Simulation summary

Crystal & Symmetry & System & Functional & Change in the relaxation volume on pairing [Å³] & Largest displacement of a host atom [Å] & Bader charge of Cl [e] & Shortest Cl-Cu distance [Å] & Displacement of Cl off the lattice site [Å] & Bader charge of S [e] \\
\hline
Cu & Fm-3m & Cl-S pair (Cl on Cu's site and S on Cu's site), 108-site supercell, 3.03 Å apart, on lattice sites 2.53 Å apart, sharing no host neighbours & DFT (r2SCAN) & 0.5 & 0.11 & -0.61 & 2.43 & 0.21 & -0.75 \\